{"formula": "Al2Cu2FeHf2Pd", "sg": "Pmm2, #25", "case": "neutral copper on the hafnium site (Cu_{Hf}), supercell of 32 atoms", "xc": "DFT-PBEsol", "DOS within ~0.4 eV of E_F [states/eV per atom]": 0.539, "net spin magnetic moment per cell [μB]": 0.000, "highest spin moment of any atom [μB]": 1.537}
{"formula": "C2OSc8", "sg": "C2/m, #12", "case": "neutral carbon interstitial (C_{i}), supercell of 33 atoms", "xc": "v2-sregTM", "DOS within ~0.4 eV of E_F [states/eV per atom]": 0.897}
{"formula": "MgCd3HgO5", "sg": "Cm", "xc": "DFT (r2SCAN)", "DOS within ~0.4 eV of E_F [states/eV per atom]": 0.115}
{"formula": "N3TiVZr", "sg": "P3m1, #156", "case": "carbon substituting for nitrogen (C_{N}) (next to 3 V and 3 Zr), C doping level: 16.7%", "xc": "AM05", "DOS within ~0.4 eV of E_F [states/eV per atom]": 0.480}
{"formula": "N4V3W3", "sg": "P4mm, #99", "case": "neutral tungsten vacancy (Vac_{W}) (site 3 of 3), supercell of 40 atoms", "xc": "DFT (r2SCAN)", "DOS within ~0.4 eV of E_F [states/eV per atom]": 0.475}
{"formula": "In2Pt3", "sg": "P63/mmc, #194", "case": "bismuth substituting for indium (Bi_{In}) (site 3 of 3), site fraction 1/16", "xc": "HSEsol", "DOS within ~0.4 eV of E_F [states/eV per atom]": 0.191}
{"formula": "La5Ir2Sb", "sg": "Fmmm", "case": "Bi substituting for Sb, 1 in 4", "xc": "hybrid DFT (HSE06)", "DOS within ~0.4 eV of E_F [states/eV per atom]": 0.727}
{"formula": "HfSi4Ti3", "sg": "Pmc21, #26", "xc": "DFT (r2SCAN)", "DOS within ~0.4 eV of E_F [states/eV per atom]": 0.351}
{"formula": "CrTiTaC3", "sg": "Cm", "case": "neutral Ta vacancy (site 2 of 2), 24-atom cell", "xc": "DFT (r2SCAN)", "DOS within ~0.4 eV of E_F [states/eV per atom]": 0.362, "electron spin polarization in an energy window around E_F [%]": 4.18, "net spin magnetic moment per cell [μB]": 0.438, "highest spin moment of any atom [μB]": 1.869}
{"formula": "RuTiV", "sg": "I4mm, #107", "xc": "TM", "DOS within ~0.4 eV of E_F [states/eV per atom]": 0.527}
{"formula": "NbSe3TeW", "sg": "P3m1, #156", "xc": "mTASK", "DOS within ~0.4 eV of E_F [states/eV per atom]": 0.431}
{"formula": "CuNbSb3Ta", "sg": "I212121, #24", "xc": "DFT-PBEsol", "DOS within ~0.4 eV of E_F [states/eV per atom]": 0.546, "energy of mixing ΔE_mix (reference states: CuNb2Sb3 and CuTa2Sb3, both in space group P-4m2) [meV per atom]": -1.226}